Crystal & Space group & System & Functional & Remark & Result \\
\hline
VTaO4 & I-4m2, tetragonal & point defect Ti(V), sublattice concentration 1/5 & r2SCAN+rVV10 & - & average DOS within approximately ±0.4 eV of the Fermi level 0.173 states/eV per atom; spin polarization near the Fermi level 79.56 %; net μ_spin per cell 8.799 μ_B; largest on-site spin moment 1.751 μ_B \\
TaW3Se7Te & P3m1, trigonal & - & HSE06+D3(BJ) & doubtful: the cells may be in different spin or electronic states, so their differences needn't come from the stated change & average DOS within approximately ±0.4 eV of the Fermi level 0.198 states/eV per atom \\